DFT results

1. SnO2 (#164): rev-vdW-DF2 (remark: doubtful) hole effective mass (harmonic mean over directions) 2.450 mₑ
2. Mg4SiGeO8 (#156): r²SCAN+D3(BJ) hole effective mass (harmonic mean over directions) 3.842 mₑ, energy of mixing ΔE_mix (reference states: Mg2SiO4 and Mg2GeO4, both in space group P-3m1) 1.387 meV/atom
3. Cs2GeF2Br3Cl (Fmm2): DFT-r2SCAN (remark: doubtful) hole effective mass (harmonic mean over directions) 1.146 mₑ
4. Li4Mg4Bi3As (#215): PBEsol+D3 hole effective mass (harmonic mean over directions) 0.143 mₑ, energy of mixing ΔE_mix (reference states: LiMgAs and LiMgBi, both in space group F-43m) 19.72 meV/atom
5. CdZn4S5 (Imm2): DFT-PBEsol hole effective mass (harmonic mean over directions) 0.396 mₑ, G_VRH 30.18 GPa, Young's modulus (Voigt–Reuss–Hill average) 79.77 GPa, Poisson's ratio from the Hill-averaged bulk and shear moduli 0.322, polycrystalline longitudinal elastic wave velocity vl 5.113 km s⁻¹
6. Ag4Ga4Se3S5 (#1): DFT-HSE06 hole effective mass (harmonic mean over directions) 0.484 mₑ, energy of mixing ΔE_mix (reference states: AgGaS2 and AgGaSe2, both in space group Pna21) 5.748 meV/atom
7. GeAsF5 (#1): r²SCAN+rVV10 (remark: doubtful: two programs disagree under rev-vdW-DF2) hole effective mass (harmonic mean over directions) 2.539 mₑ
8. SrNb2O6 (#12): DFT-PBEsol (remark: doubtful) hole effective mass (harmonic mean over directions) 1.232 mₑ
9. Sn3GeSSe7 (Cm), sheet, 1 layer: DFT-r2SCAN hole effective mass (harmonic mean over directions) 0.358 mₑ
10. SrCaAl4Po8 (#89): DFT-r2SCAN hole effective mass (harmonic mean over directions) 0.215 mₑ, energy of mixing ΔE_mix (reference states: SrAl2Po4 and CaAl2Po4, both in space group I422) 0.249 meV/atom
11. ScInSi2O7 (C2): DFT-PBEsol hole effective mass (harmonic mean over directions) 2.221 mₑ, G_VRH 66.88 GPa, Young's modulus (Voigt–Reuss–Hill average) 176.6 GPa, highest Gamma-point phonon wavenumber of the calculated cell 1127 cm⁻¹, energy of mixing ΔE_mix (reference states: In2Si2O7 and Sc2Si2O7, both in space group C2/m) 3.445 meV/atom, Poisson's ratio from the Hill-averaged bulk and shear moduli 0.320
12. FrRb2TaTe4 (#121): r²SCAN+SOC hole effective mass (harmonic mean over directions) 0.933 mₑ
13. HfPt4S4Se6 (#8), 2D form, 1 monolayer: r²SCAN+D3(BJ) hole effective mass (harmonic mean over directions) 0.260 mₑ
14. YNbO4 (#13): DFT (LDA) hole effective mass (harmonic mean over directions) 1.732 mₑ
15. PbB2O3F2 (#157): DFT-PBEsol hole effective mass (harmonic mean over directions) 1.734 mₑ
16. Ag2GaAlO4 (#82): DFT-r2SCAN hole effective mass (harmonic mean over directions) 2.651 mₑ